DFT results

Within r2SCAN+rVV10, Ba$_{2}$Se$_{4}$Ti [P2$_{1}$/m] (temperature: 600 K) is found to have a phonon frequency below which 50% of the heat is carried for a grain size of 100 nm of 30 1/cm and a phonon frequency below which 90% of the heat is carried for a grain size of 100 nm of 109 1/cm.
Within r2SCAN+U, sarcopside-type Ni$_{3}$O$_{8}$P$_{2}$ (temperature: 300 K) is found to have a phonon frequency below which 50% of the heat is carried for a grain size of 100 nm of 92 1/cm and a phonon frequency below which 90% of the heat is carried for a grain size of 100 nm of 188 1/cm.
Within DFT-r2SCAN, Cu$_{2}$MnS$_{4}$Si [I$\bar{4}$2m] (temperature: 300 K) is found to have a phonon frequency below which 50% of the heat is carried for a grain size of 100 nm of 52 1/cm and a phonon frequency below which 90% of the heat is carried for a grain size of 100 nm of 112 1/cm.
Within DFT-r2SCAN, Al$_{2}$CaN$_{6}$Si$_{2}$Sr [P1] (temperature: 300 K) is found to have a phonon frequency below which 50% of the heat is carried for a grain size of 100 nm of 113 1/cm and a phonon frequency below which 90% of the heat is carried for a grain size of 100 nm of 450 1/cm.